* orthorhombic (ClF$_{2}$)(PF$_{6}$) in Pcca, #54: the Bethe-Salpeter equation for an X-ray absorption spectrum (on r2SCAN's bands) BSE absorption cross-section at the first Cl K-edge peak 1.17 Mb